Crystal & Case & Functional & Remark & Defect formation energy in charge state +1 [eV] & Defect formation energy in charge state 0 [eV] \\
\hline
oxygen vacancy near the a-HfO$_{2}$/a-In$_{2}$O$_{3}$ interface & 6.5 Å into the amorphous In$_{2}$O$_{3}$ from interface 2, site bonded to 4 In, E$_{F}$ at the VBM of amorphous In$_{2}$O$_{3}$, vs. O$_{2}$ molecules & r2SCAN & one site in one model; not converged with the cell's size; not checked against measurements & 2.50 & 3.73 \\